Simulation summary

## Hg6PbTe7 (space group R3m)
MACE-MPA-0 (machine-learned potential) results
E_f: -0.2 eV/atom